First-principles data

compound	space group	system	method	net magnetic moment μ [Bohr magnetons per atom]
trigonal Mn3Ni6InGa2	P-3m1	-	PBE	1.0
chromium ditelluride (CrTe2)	-	isolated sheet, uniaxial Δa/a0 = +1.6%, with a the shortest lattice vector	LDA	0.8